We ran DFT-HSE06 on the Cu_{Ti} defect in anatase TiO2 (I4_1/amd, tetragonal) (charge -2, spin 1/2, about C2v symmetry, nucleus: Cu with 6 O at 1.95 to 2.32 Å, part of the defect and with the most spin) (remark: transition-metal guests' couplings missed their lab check; the orbital term is left out, and may be large) and found that its axial ⁶³Cu hyperfine coupling b (A∥ = a + 2b) is -292 MHz.

When Cu on Zn's site next to a vacancy of Zn in wurtzite ZnO (P63mc) (charge +1, spin 2, about C1 symmetry, nucleus: Cu with 4 O at 1.82 to 1.94 Å, part of the defect and with the most spin) is calculated with DFT-HSE06 (remark: transition-metal guests' couplings missed their lab check; the ground state is unsure; sensitive to the k-mesh; the orbital term is left out, and may be large), the axial ⁶³Cu hyperfine coupling b (A∥ = a + 2b) is -19.7 MHz.

When Cu on C's site in C (Fd-3m) (charge +1, spin 1, about C3v symmetry, nucleus: Cu with 7 C at 1.79 to 2.48 Å, part of the defect and with the most spin) is calculated with DD-PBE0 on HSE06 geometries (remark: transition-metal guests' couplings missed their lab check; the orbital term is left out, and may be large), the axial ⁶³Cu hyperfine coupling b (A∥ = a + 2b) is -86.8 MHz.

When the Cu_{i} defect in alpha-Al2O3 (charge +3, spin 1, about S6 symmetry, nucleus: Cu with 6 O at 1.92 Å, part of the defect and with the most spin) is calculated with PBEsol on HSE06 geometries (remark: transition-metal guests' couplings missed their lab check; the orbital term is left out, and may be large), the axial ⁶³Cu hyperfine coupling b (A∥ = a + 2b) is -7.91 MHz.

We ran DD-PBE0 on HSE06 geometries on the Cu_{Si} defect in 4H-SiC (4H polytype, charge -2, spin 1/2, on the hexagonal site of Si, about Cs symmetry, nucleus: Cu with 4 C at 2.01 to 2.05 Å, part of the defect and with the most spin) (remark: transition-metal guests' couplings missed their lab check; the orbital term is left out, and may be large) and found that its axial ⁶³Cu hyperfine coupling b (A∥ = a + 2b) is -144 MHz.

When the Cu_{Ga} defect in GaN (charge +1, spin 3/2, about C3v symmetry, nucleus: Cu with 4 N at 1.96 Å, part of the defect and with the most spin) is calculated with DD-PBE0 on HSE06 geometries (remark: transition-metal guests' couplings missed their lab check; the orbital term is left out, and may be large), the axial ⁶³Cu hyperfine coupling b (A∥ = a + 2b) is 1.89 MHz.

We ran DD-PBE0 on HSE06 geometries on Al on Si's site next to interstitial Cu in alpha-quartz SiO2 (P3221) (charge +1, spin 1/2, about C1 symmetry, nucleus: Cu with 3 O at 1.86 to 1.99 Å, part of the defect and with the most spin) (remark: transition-metal guests' couplings missed their lab check; the orbital term is left out, and may be large) and found that its axial ⁶³Cu hyperfine coupling b (A∥ = a + 2b) is -290 MHz.

When the Cu_{Hf} defect in m-HfO2 (charge -1, spin 1, about C1 symmetry, nucleus: Cu with 6 O at 1.92 to 2.31 Å, part of the defect and with the most spin) is calculated with PBEsol on HSE06 geometries (remark: transition-metal guests' couplings missed their lab check; the ground state is unsure; the orbital term is left out, and may be large), the axial ⁶³Cu hyperfine coupling b (A∥ = a + 2b) is -12.3 MHz.

We ran PBEsol on HSE06 geometries on Cu on Si's site in Si2N2O (Cmc21) (charge -2, spin 1/2, about C1 symmetry, nucleus: Cu with 1 O at 1.85 Å and 3 N at 1.89 to 2.02 Å, part of the defect and with the most spin) (remark: transition-metal guests' couplings missed their lab check; the orbital term is left out, and may be large) and found that its axial ⁶³Cu hyperfine coupling b (A∥ = a + 2b) is 171 MHz.